We ran r2SCAN molecular dynamics on one impact of a neutral 75 eV Ar atom on Si(100)-(2×1), with one F on each dimer atom (incident along the normal, aimed at a point 0.1 Å from the highest atom, which is F, on a line that passes 0.11 Å from F 1.5 Å above the top and 0.60 Å from Si at the top, slab at 0 K, depths below the host's highest atom, negative above it) (remark: one trajectory, not a mean) and found that its substrate kinetic energy Ek at 451.6 fs is 12.49 eV and its substrate kinetic energy Ek at 577.6 fs is 11.27 eV.